Simulation summary

compound  system  functional  remark  standard-state Gibbs free energy change (25 °C) [kJ/mol]
aqueous conversion of [Cd(H3SiO4)2(H2O)4] (octahedral, singlet, ligand bound by 2 O, protonated at O ×6) to [Cd(H3SiO4)2(H2O)3] (trigonal bipyramidal, singlet, ligand bound by 2 O, protonated at O ×6)  balanced by liquid water; ligand, in any protonation state: silicate  LC-ωPBE-D3(BJ)/SMD//B3LYP-D4 with no outer waters  not checked against measurements  6.1